When NaCd2AlSe3S in Cm is calculated with MACE-MPA-0+D3(BJ) (machine-learned potential) (remark: without LO-TO splitting), the highest-frequency Γ mode without LO–TO splitting is 418 cm⁻¹.
When MoAl2Cu in P4/mmm is calculated with DFT-PBEsol, the softest optical mode frequency at q = 0 (negative if unstable) is 109.6 cm⁻¹.